Within PET-OMat-S (machine-learned potential), orthorhombic Sb2S2Se [Immm, orthorhombic] is found to have an enthalpy of formation of -0.19 eV atom⁻¹.
Within HSE06, orthorhombic Y3Ni4Sn4 [Immm, orthorhombic] is found to have an enthalpy of formation of -0.63 eV atom⁻¹.